DFT results

r²SCAN run on Al1 H6 Mn1 O10 Zn2 [P31m] finished: net magnetic moment = 0.0 μB per atom